Computed values

Q: What does HISS+SOC give for the (100) facet of SrMgPd₂Ga in I-4m2 (8.4 Å slab) (remark: doubtful)?
A: The density of states within about 0.2 eV of the Fermi level is 0.431 states/eV per atom.

Q: What does optB86b-vdW give for RbGaP in C2/m?
A: The calculated widest gap near the Fermi level is 0.432 eV and the calculated gap between filled and empty levels is 0.432 eV.

Task: estimate the hybrid DFT (HSE06) result for the (100) facet of La₃Bi₂Te in Immm (9.2 Å slab).
Answer: work function 3.13 eV

Q: What does DFT (r2SCAN) give for neutral potassium on the silver site in K₂AgVS₄ in C2/c (32-atom host supercell)?
A: The calculated widest gap near the Fermi level is 1.399 eV and the calculated gap between filled and empty levels is 1.399 eV.